When ordered CdS0.25Te0.75 (I-42m) is calculated with hybrid DFT (HSE06), the elastic modulus C33 is 55.93 GPa, the elastic modulus C44 is 21.83 GPa, the frequency of the highest optical mode at Γ in the computed cell is 248.6 1/cm, the VRH Poisson's ratio is 0.340, the polycrystalline longitudinal sound velocity is 3.422 km/s and the transverse acoustic velocity vT in polycrystalline form is 1.684 km/s.
When BeZn3S4 (P-43m) (+1.6% uniaxial strain along [001], other dimensions held) is calculated with HSEsol, the calculated Eg (direct) is 3.776 eV.
We ran DFT (PBEsol) on MgRuGa (Pmmm) and found that its near-Fermi-level density of states (DOS, window half-width ≈ 0.2 eV) is 0.609 states/eV per atom and its average electron speed at the Fermi level is 4.422 10⁵ m/s.
When Ru7Cu (Fm-3m) is calculated with hybrid DFT (HSE06) (remark: doubtful: it includes the strain energy of another functional's geometry), the E_f is 0.3 eV per atom.
When La2Pd2ZnHgGa4 (C222) is calculated with PET-OMat-S (machine-learned potential), the frequency of the highest optical mode at Γ in the computed cell is 222.8 1/cm.
When Sr3TaVO8 (R3m) is calculated with hybrid DFT (HSE06), the calculated band gap Eg is 5.5 eV.
We ran vdW-DF2 on VW3CN3 (P3m1) and found that its near-Fermi-level density of states (DOS, window half-width ≈ 0.2 eV) is 0.496 states/eV per atom.
We ran DFT (r2SCAN) on BaMg3Se4 (P6_3/mmc) and found that its length of lattice vector a is 4.038 Å, its lattice parameter c is 26.99 Å, its mass density is 4.584 g/cm^3 and its ⟨dNN⟩ is 2.828 Å.
When D022 TaNi3 (I4/mmm) (-1.2% biaxial strain in the (100) plane) is calculated with DFT (r2SCAN), the softest optical mode frequency at q = 0 (negative if unstable) is 170.4 1/cm.
We ran vdW-DF3-opt1 on Ta2W3C5 (Amm2) and found that its calculated band gap Eg is 0.0 eV.
When GaIn4N5 (I-4m2) (on the lattice of ScIn4N5) is calculated with PET-MAD-S 1.6 (machine-learned potential), the softest optical mode frequency at q = 0 (negative if unstable) is 82.72 1/cm.
We ran rVV10 on Ti3Se2S4 (C2/m) and found that its volume is 21 A^3/atom.